First-principles data

When the (10-13)[1-210] symmetric tilt grain boundary in hcp Ru (pulled along its normal at 0 K with the lateral lattice held, 44-site bicrystal 2.7 Å across at its narrowest with boundaries 13 Å apart, 450 eV cutoff, strain counted from the clean bicrystal's length, tension positive) is calculated with RPBE (remark: not fully relaxed), the σ_nn(ε = 12%) is 21.5 GPa.
When Tl substituting for Au at the Σ7 (321)[-111] symmetric tilt grain boundary in fcc Au (one Tl atom per 0.32 nm² of boundary, pulled along its normal at 0 K with the lateral lattice held, 44-site bicrystal 5.1 Å across at its narrowest with boundaries 12 Å apart, strain counted from the clean bicrystal's length, tension positive) is calculated with PBEsol (remark: not fully relaxed; a rearranged structure's, as it has already given way in part), the σ_nn(ε = 21%) is 5.3 GPa.
When a perfect crystal of fcc Cu (uniaxial tensile strain perpendicular to (-1-15) at 0 K, no Poisson contraction or shear, minimal cell precluding slip, positive in tension) is calculated with RPBE, the σ_nn(ε = 33.75%) is 18.7 GPa, the σ_nn(ε = 34.5%) is 18.7 GPa, the σ_nn(ε = 36%) is 18.7 GPa, the σ_nn(ε = 39%) is 18.4 GPa and the σ_nn(ε = 42%) is 18.1 GPa.